1. Y$_2$MgSe$_4$ (Fmm2): DFT (r2SCAN) (remark: doubtful: a label or description may not fit the structure that was computed) ΔE vs. I-4 order -157.9 meV atom⁻¹
2. Na2AgBiS4 (P2): AM05 (remark: doubtful: it includes the strain energy of another functional's geometry) ΔE vs. I-4 order -102.5 meV atom⁻¹
3. Ag2CuAsS4 (Fmm2): DFT (PBEsol) ΔE vs. I-4 order 26.00 meV atom⁻¹
4. SiGeS$_4$ (P1): DFT (PBEsol) ΔE vs. I-4 order 2.508 meV atom⁻¹
5. SnAlAuSe$_4$ (P1): DFT (r2SCAN) (remark: doubtful: it includes the strain energy of another functional's geometry) ΔE vs. I-4 order 48.40 meV atom⁻¹
6. AgCuMgI$_4$ (Ama2): MS2 (remark: doubtful: it includes the strain energy of another functional's geometry) ΔE vs. I-4 order 7.201 meV atom⁻¹
7. PbSnBeMgP$_4$ (Ama2): DFT (PBEsol) ΔE vs. I-4 order 24.99 meV atom⁻¹
8. Cu2CdSnSe4 (Fmm2): DFT (PBEsol) ΔE vs. I-4 order -3.223 meV atom⁻¹
9. HgCuAgGeTe$_4$ (P1): N12 (remark: doubtful: it includes the strain energy of another functional's geometry) ΔE vs. I-4 order 30.18 meV atom⁻¹
10. AgAlGeS4 (P1): DFT (LDA) (remark: doubtful: it includes the strain energy of another functional's geometry) ΔE vs. I-4 order 84.02 meV atom⁻¹
11. InAg$_2$AsS$_4$ (Aem2): M06-SX (remark: doubtful: it includes the strain energy of another functional's geometry) ΔE vs. I-4 order -83.53 meV atom⁻¹
12. AlScAgLiSe$_4$ (Ama2): WC (remark: doubtful: it includes the strain energy of another functional's geometry) ΔE vs. I-4 order 67.71 meV atom⁻¹